Within r2SCAN+rVV10, MnAgCl3 (R3c) is found to have a density of 4.14 g/cm³, an energy above competing phases of 15 meV/atom and a cohesive energy of 3.37 eV/atom.

Within HSE06 hybrid DFT, MnKO4 (R-3m) is found to have a calculated band gap of 3.4 eV.

Within r2SCAN meta-GGA, MgRu2Si (Fm-3m) is found to have a bulk modulus of 212 GPa.

Sc4Ba3O9 (R-3) was studied in r2SCAN meta-GGA, where its density equals 5.30 g/cm³, its energy above competing phases equals -15 meV/atom and its cohesive energy equals 6.51 eV/atom.

Within DFT (PBE), PbFCl-type LaOI is found to have a formation energy of -2.8 eV/atom.

Within HSE06 hybrid DFT, Na6Si2O7 (C2) is found to have a calculated least direct gap of 4.59 eV.

Within r2SCAN+rVV10, LaK3Sb2 (Ibam) is found to have a volume of 44 Å³/atom.

SnInTlS4 (Pmma) was studied in r2SCAN meta-GGA, where its volume equals 27 Å³/atom.

Cr2SiB2 (P63/mmc) was studied in r2SCAN meta-GGA, where its formation energy equals -0.3 eV/atom.

Within HSE06 hybrid DFT, BiRbF6 (P63/mmc) is found to have a calculated least direct gap of 5.63 eV.

W2Ni3B (P63/mmc) was studied in r2SCAN meta-GGA, where its formation energy equals 0.0 eV/atom.

Within HSE06+D3, PbO (Cmc21) is found to have a net magnetic moment of 0.0 μB/atom.